Calculated properties

According to r2SCAN with half a core hole, an O atom (neighbours Ga at 1.85 Å (which has 4 O), Zn at 2.03 Å (4 O), Zn at 2.04 Å (4 O), Zn at 2.07 Å (5 O)) in amorphous Ga-Zn oxide (Ga:Zn = 1:1) (defect-free, quenched sample 8, 1 eV broadening, energy scale calibrated to ZnO's measured peak) (remark: not checked against measurements; a learned potential made the glass) has a peak cross-section of the O K-edge absorption (1st of 2 peaks) of 1.24 Mb and a peak cross-section of the O K-edge absorption (2nd of 2 peaks) of 0.69 Mb.
At the transition-state theory on rev-vdW-DF2//r2SCAN+rVV10 level, the reaction Ge2H6(g) → Ge2H5* + H* (dissociative adsorption) at the two atoms of one dimer (bare Ge and bare Ge) on clean Si(001)-2×1 (2.36 nm² cell) (remark: r2SCAN+rVV10 missed its lab check on barriers; a barrierless path may exist) shows a log10 of the rate constant of crossing the barrier in s⁻¹ (from the adsorbed state, 400 °C) of 7.0 and a log10 of the rate constant of crossing the barrier in s⁻¹ (from the adsorbed state, 600 °C) of 8.1.
At the r2SCAN level, a Zn atom (bonded to 4 O; 3.25 Å from the defect) at interstitial H (charge -1; as a hydroxyl; nearest metals Ga at 2.3 Å, Ga at 2.4 Å, In at 2.8 Å, In at 2.8 Å and Zn at 2.9 Å) in amorphous In-Ga-Zn oxide (In:Ga:Zn = 1:1:2) (remark: such values missed their lab check; a learned potential made the glass; it may ionize in a larger cell; metals trap two of the electrons, and in HSE06 such forms are almost never as stable as charge +1; includes a lasting rearrangement of the glass) shows a quadrupole coupling C_Q of ⁶⁷Zn of 11.8 MHz and a field-gradient asymmetry η of 0.81.
At the r2SCAN level, Ca at the Σ7 (321)[-111] symmetric tilt grain boundary in bcc Mo (one solute atom per 0.93 nm²) (remark: this method missed its lab check) shows a segregation energy from a substitutional site in bulk Mo (negative if bound) (most stable site) of -1.78 eV.
According to RPBE//rev-vdW-DF2, the reaction HMe-amd* → Me-amd* + H* on Al-terminated NiAl(100) (HMe-amd: N,N'-dimethylacetamidine, Me-amd: N,N'-dimethylacetamidinate) has an activation barrier from the adsorbed reactant of 1.11 eV and an energy of the transition state relative to the gas-phase reactant of -0.62 eV.
At the HSE06 ΔSCF on r2SCAN+rVV10 geometries level, a surface Zn atom (bonded to 4 O; 1.3 Å below the adsorbate-free surface's top heavy atom; one of 2 alike) beside reacted HCl (split into Cl (on Zn) and H (on O)) on hydroxylated wurtzite ZnO(0001), with 5.6 bridging OH per nm² (coverage 0.92 per nm²) (remark: its lab check passed, but had no case like this; the slab has an unscreened polarization field; the slab's own field lowers the top's lines by roughly 0.2 eV against the substrate's; its calibration, in a metal, may not carry over; other products may be lower) shows a core-level Zn 2p3/2 binding energy (from the vacuum level of the adsorbate-free surface, calibrated to one measured line) of 1024.64 eV.
According to transition-state theory on HSE06-D3(BJ)//r2SCAN+rVV10, the reaction AlCH3(g) + H* → AlH(CH3)* (insertion in a surface bond) at a surface N atom on InN(000-1) with adsorbed H (H coverage of 3/4 monolayer, surface supercell of 1.30 nm²) (remark: not checked against measurements) has a log10 of the rate constant of crossing the barrier in s⁻¹ (from the adsorbed state, 400 °C) of -1.8, a log10 of the rate constant of crossing the barrier in s⁻¹ (from the adsorbed state, 550 °C) of 0.8 and a log10 of the rate constant of crossing the barrier in s⁻¹ (from the adsorbed state, 700 °C) of 2.6.
According to r2SCAN molecular dynamics, the recoil ejection of H2O from the surface of hydroxylated monoclinic ZrO2(-111), with 2.3 terminal OH, 2.3 bridging OH and 2.3 H2O per nm² (single trajectory, recoil energy 1.494 eV, whole H2O group kicked along the outward surface normal, 1 O–Zr bond to the surface, group's O atom 0.23 Å below the topmost atom, 1.33 nm² cell, 0 K) (remark: may be off, as the trajectory didn't conserve energy well) has a magnetic moment within the H2O's atomic spheres (at 13.3 fs) of 0.00 μB, a magnetic moment within the H2O's atomic spheres (at 29.8 fs) of 0.00 μB, a magnetic moment within the H2O's atomic spheres (at 49.3 fs) of 0.00 μB, a magnetic moment within the H2O's atomic spheres (at 71.8 fs) of 0.00 μB and a magnetic moment within the H2O's atomic spheres (at 98.8 fs) of 0.00 μB.
At the HISS + one-dimensional multiphonon theory with HSE06 coupling level, Al-site Hf (Hf(Al)) in θ-Al2O3 (at the Al site with 6 O neighbors (average distance 1.93 Å), spin moment 0 μB in the +1 charge state and 1 μB in the 0 charge state) (remark: near or past the s-wave limit, so it only shows fast capture; such values missed their lab check badly, and real capture can be far faster) shows a direct multiphonon capture cross-section at 300 K (electron capture at charge +1) of 1e-12 cm².
According to r2SCAN, a metal with a share of the trapped electrons at interstitial H (charge -1; with two electrons trapped on metals) in amorphous In-Ga-Zn oxide (In:Ga:Zn = 1:3:2) (remark: such values missed their lab check; a learned potential made the glass; some sites include a lasting rearrangement of the glass; most sites are probably less stable than at charge +1) has a size of the quadrupole coupling C_Q of ⁶⁷Zn (mean over 6 sites where that is Zn) of 22.3 MHz, a size of the quadrupole coupling C_Q of ⁶⁷Zn (lowest of 6 sites where that is Zn) of 15.9 MHz, a size of the quadrupole coupling C_Q of ⁶⁷Zn (highest of 6 sites where that is Zn) of 35.1 MHz, a scatter (1σ) of the size of the quadrupole coupling C_Q of ⁶⁷Zn (over 6 sites where that is Zn) of 7.2 MHz, a size of the quadrupole coupling C_Q of ⁷¹Ga (mean over 20 sites where that is Ga) of 22.8 MHz and a size of the quadrupole coupling C_Q of ⁷¹Ga (lowest of 20 sites where that is Ga) of 12.1 MHz.
At the CCSD(T)//ωB97X-D3(BJ) level, the gas-phase ion-pair formation e⁻ + Co(CO)2(NO)(NH3) → Co(CO)2(NO)⁻ + NH3⁺ + e⁻ (remark: not checked against measurements; some of this molecule's thresholds have a large triples correction) shows a thermochemical threshold energy at 0 K of 9.44 eV.
According to transition-state theory with Eckart tunneling on r2SCAN-D4//ωB97X-D3(BJ), the gas-phase formation of Sn(CH3)3Cl and Al(CH3)Cl2 from Sn(CH3)4 and AlCl3 via ligand exchange (remark: not checked against measurements; overstated, as the saddle lies below the reactants) has a log10 of the rate constant in cm³ molecule⁻¹ s⁻¹ (100 °C, high-pressure limit) of -15.0, a log10 of the rate constant in cm³ molecule⁻¹ s⁻¹ (200 °C, high-pressure limit) of -14.9, a log10 of the rate constant in cm³ molecule⁻¹ s⁻¹ (300 °C, high-pressure limit) of -14.8 and a log10 of the rate constant in cm³ molecule⁻¹ s⁻¹ (400 °C, high-pressure limit) of -14.7.
According to LC-ωPBE-D3(BJ)/SMD//B3LYP-D4, Si–O bond cleavage in Si(OH)3-OSiH3 (a cluster model of SiO2) by H3PO4 together with H3O⁺ in aqueous solution (3 extra explicit H2O, [preassociated etchant] = 1 M, associative mechanism) (remark: this method missed its lab check) has a Gibbs energy of the reactant complex relative to the separated reactants (25 °C) of 20.3 kJ/mol, a Gibbs energy of the first transition state relative to the separated reactants (Si-O forms and 2 H transfers, 25 °C) of 68.5 kJ/mol, a Gibbs energy of the first intermediate relative to the separated reactants (adduct, 25 °C) of 52.5 kJ/mol, a Gibbs energy of the second transition state relative to the separated reactants (H transfer, 25 °C) of 73.0 kJ/mol, a Gibbs energy of the second intermediate relative to the separated reactants (adduct, 25 °C) of 65.3 kJ/mol and a Gibbs energy of the third transition state relative to the separated reactants (Si-O breaks and H transfer, 25 °C) of 70.7 kJ/mol.
According to a mean-field microkinetic model on r2SCAN+rVV10//rev-vdW-DF2 (worse than guessing on published processes), thermal ALD of CuAl2 on Al-terminated θ-CuAl2(001) from [CuCl]3, then Al(CH3)3, then H2 (doses: 10 Pa for 2 s then 100 Pa for 10 s then 100 Pa for 10 s, with 5 s purges) (remark: this model missed its lab check; growth may be false or begin too cold, as the functionals may put it too far downhill; growth from the precursor alone may be false; saturation is unsure, as dense layers rebuild the surface; growth, off the film's composition, with solid C favoured; the co-reactant alone keeps depositing its own metal) has a net Al growth per cycle (300 °C) of 1.0 atoms/nm² and a net Cu growth per cycle (300 °C) of 1.0 atoms/nm².
At the PBEsol on r2SCAN geometries level, Ir diffusing by the vacancy mechanism in RuSi (Pm-3m) (substitutional on the Si site, paired with V_Si) (remark: not checked against measurements) shows a solute-vacancy binding energy (positive if they attract) of 0.11 eV.
At the PBEsol on HSE06 geometries level, O-site C paired with Ga-site Mg (C(O)–Mg(Ga)) in β-Ga2O3 (charge +2, spin 1/2, on the O site with 3 Ga at a mean 1.91 Å and the Ga site with 6 O at a mean 2.00 Å, about C1 symmetry, nucleus: Ga with 4 O at 1.79 to 1.95 Å, 2.59 Å from the atom with the most spin) shows a quadrupole coupling eQVzz/h of ⁶⁹Ga of 38.0 MHz and a net spin on the atom (in its Voronoi cell) of 0.022 electrons.
At the ωB97M-V/C-PCM//B3LYP-D4 level, Si-Si bond breaking in SiH2-Si by OH⁻/N(CH3)4⁺ in water, edge site, ten-atom Si cage with H termination, (100)-face cluster model (3 extra explicit H2O, [preassociated etchant] = 1 M, associative mechanism) (remark: this method missed its lab check; the change with temperature is unreliable) shows a log10 of the Eyring rate per bond in s⁻¹ (80 °C, 1 mol/L of preassociated etchant) of 6.1.
At the HSE06 ΔSCF on r2SCAN geometries level, the nearest metal to an H on metal at an O vacancy holding one H (charge -1; with two electrons trapped on metals) in low-density non-crystalline InGaZnO4 (mass density 4.75 g/cm³) (remark: not checked against measurements; a learned potential made the glass; some sites may ionize in a larger cell; most sites are probably less stable than at charge +1) shows a scatter (1σ) of the core-level Zn 2p binding-energy shift (over 5 sites where that is Zn) of 0.45 eV.
At the HISS level, a (V_N + 2H) defect near the interface of Si3N4 with the Si(001) substrate (in the amorphous Si3N4, 3.7 Å away from interface 1) (remark: one site in one model; the passivant doesn't stay bonded at the defect; not checked against measurements) shows a binding energy (positive if bound) relative to 2 free H atoms (charge +1 before and after) of 5.33 eV, a binding energy (positive if bound) relative to 2 free H atoms (Fermi level at the VBM of Si) of 5.33 eV and a binding energy (positive if bound) relative to 2 free H atoms (Fermi level at mid-gap of Si) of 5.33 eV.
At the r2SCAN level, Y-site Cu (Cu(Y)) in cubic Y2O3 (at the Y site with 6 O neighbors (average distance 2.28 Å), spin moment 1 μB in the -1 charge state and 0 μB in the -2 charge state) (remark: it has rearranged away from the named sites; the host also self-traps holes; such barriers missed their lab check, and real ones can be far lower) shows a Marcus capture barrier (hole capture at charge -2) of 0.26 eV.
According to ωB97M-V/SMD//B3LYP-D4, the aqueous cleavage of the Si-C bond of Si(OH)2-CH2 in the ring Si(OH)2CH2(SiH2CH2) (a cluster model of SiC or SiCO) by acid hydrolysis with H3O⁺ (extra explicit H2O: 3, etchant: 1 mol/L, pathway: direct, no adduct) (remark: this method missed its lab check; probably too high, as the hydronium must stay beside the bond) has an electronic energy of the reactant complex relative to the separated reactants of -35.3 kJ/mol, an electronic energy of the transition state relative to the separated reactants (Si-O forms, Si-C breaks and H transfer) of 54.8 kJ/mol and an electronic energy of the product complex relative to the separated reactants of -197.6 kJ/mol.
At the r2SCAN with a full core hole level, an O atom (neighbours Ga at 1.83 Å (which has 5 O), Ga at 1.84 Å (4 O), Zn at 2.01 Å (5 O)) in amorphous Ga-Zn oxide (Ga:Zn = 5:1) (defect-free, quenched sample 8, 1 eV broadening, energy scale calibrated to ZnO's measured peak) (remark: such values missed their lab check; a learned potential made the glass) shows an onset of the O K-edge absorption (where the cross-section reaches 0.25 Mb) of 532.70 eV, a centroid of the O K-edge absorption (over 528 to 548 eV) of 538.94 eV, a peak energy of the O K-edge absorption (1st of 3 peaks) of 534.6 eV, a peak energy of the O K-edge absorption (2nd of 3 peaks) of 538.2 eV and a peak energy of the O K-edge absorption (3rd of 3 peaks) of 546.6 eV.
At the r2SCAN level, an O atom (bonded to 1 In and 2 Ga; to 2 In and 2 Ga without the defect; 2.52 Å from the defect) at an O vacancy (charge +2; the missing O was bonded to 3 Ga; nearest metals Ga at 2.3 Å, Ga at 2.3 Å, Ga at 2.9 Å, Zn at 3.0 Å and Ga at 3.0 Å) in amorphous indium gallium zinc oxide with an atomic ratio of In:Ga:Zn = 1:4:1 (remark: not checked against measurements; a learned potential made the glass; includes a lasting rearrangement of the glass; without the cell's charged background, about 0.2 eV higher per unit of positive charge; with the core hole its sign may differ) shows an initial-state O 1s binding-energy shift (relative to its element's mean in the defect-free film) of 0.47 eV and an initial-state O 1s binding-energy shift (relative to the same atom without the defect) of 0.01 eV.
At the HSE06 level, Au on a lattice site paired with Se on a lattice site (Au(Si)–Se(Si)) in Si-I (charge +2, spin 1/2, about Cs symmetry, nucleus: Si with 4 Si at 2.35 to 2.36 Å, 3.74 Å from the atom with the most spin) (remark: the isotropic part lacks core polarization) shows an isotropic ²⁹Si hyperfine coupling a of -9.94 MHz and an axial ²⁹Si hyperfine coupling b (A∥ = a + 2b) of -3.36 MHz.